First-principles data

| crystal | space group | case | theory | result |
|---|---|---|---|---|
| IrCoCu2Al6 | P3m1 | +4.5% shear strain between [0001] and [1-100] | r2SCAN | mean distance to the nearest neighbour 2.433 Å; shortest distance from Ir to its first shell of neighbours 2.410 Å; longest distance from Ir to its first shell of neighbours 2.866 Å |
| AgLi₂AcBi₂ | #164 | same cell size and shape as NaLi₂AcBi₂ | r2SCAN | mean distance to the nearest neighbour 3.019 Å; mean distance from the Ag site to its 12 nearest neighbours 3.196 Å |
| ScHI₂ | #160 | sheared by +3% between the [11̄00] and [0001] axes | HSE06+D3 | mean distance to the nearest neighbour 2.576 Å; shortest distance from I to its first shell of neighbours 2.963 Å; longest distance from I to its first shell of neighbours 2.969 Å |
| Mg₁₂Zn₂In₃Ga | #174 | (101̄0) biaxial strain, ε∥ = +3%, ε⊥ = 0 | r2SCAN | mean distance to the nearest neighbour 2.907 Å; shortest distance from In to its first shell of neighbours 2.948 Å; longest distance from In to its first shell of neighbours 3.472 Å |
| Ta₂C | #62 | same cell size and shape as Mo₂C | PBEsol | mean distance to the nearest neighbour 2.097 Å; mean distance from the Ta site to its 3 nearest neighbours 2.108 Å |
| VSnS3Se | Ima2 | +2% biaxial strain in the (001) plane, other dimensions held | PBEsol | mean distance to the nearest neighbour 2.405 Å; shortest distance from Se to its first shell of neighbours 2.537 Å; longest distance from Se to its first shell of neighbours 2.932 Å |
| HfTiIr4Zn2 | I-4m2 | +1.6% biaxial strain in the (001) plane, other dimensions held | r2SCAN | mean distance to the nearest neighbour 2.686 Å; shortest distance from Zn to its first shell of neighbours 2.675 Å; longest distance from Zn to its first shell of neighbours 3.172 Å |
| Pb₂SeBr₂ | #166 | under uniaxial strain of -3.6% in the [11̄00] direction, other dimensions fixed | r2SCAN+rVV10 | mean distance to the nearest neighbour 3.013 Å; shortest distance from Se to its first shell of neighbours 3.039 Å; longest distance from Se to its first shell of neighbours 3.073 Å |
| Ir3SiO8 | Immm | on the lattice of Ir3RuO8 | r2SCAN | mean distance to the nearest neighbour 1.900 Å; mean distance from the Si site to its 6 nearest neighbours 1.861 Å |
| CaO₆Cl₂ | #15 | same cell size and shape as CaO₆Br₂ | r2SCAN | mean distance to the nearest neighbour 1.605 Å; mean distance from the Cl site to its 3 nearest neighbours 1.499 Å |
| ScY₂GaN₄ | #65 | same cell size and shape as ScIn₂GaN₄ | HSE06 | mean distance to the nearest neighbour 2.211 Å; mean distance from the Y site to its 6 nearest neighbours 2.258 Å |
| PbH₃BrClF | #62 | same cell size and shape as SnH₃BrClF | r2SCAN+D3(BJ) | mean distance to the nearest neighbour 1.929 Å; mean distance from the Pb site to its 3 nearest neighbours 1.737 Å |
| LaFeSi | #129 | (100) biaxial strain, ε∥ = +3%, ε⊥ = 0 | r2SCAN | mean distance to the nearest neighbour 2.538 Å; shortest distance from Si to its first shell of neighbours 2.317 Å; longest distance from Si to its first shell of neighbours 2.351 Å |
| NiO | #29 | same cell size and shape as SnO | rev-vdW-DF2 | mean distance to the nearest neighbour 1.790 Å; mean distance from the Ni site to its 3 nearest neighbours 1.824 Å |
| Mg₂AgAu₃Hg₁₀ | #8 | same cell size and shape as Mg₂AgAu₃Zn₁₀ | r2SCAN | mean distance to the nearest neighbour 2.576 Å; mean distance from the Hg site to its 12 nearest neighbours 2.839 Å |
| TaNb7 | Immm | on the lattice of TaMo7 | r2SCAN | mean distance to the nearest neighbour 2.738 Å; mean distance from the Nb site to its first shell of neighbours 2.817 Å |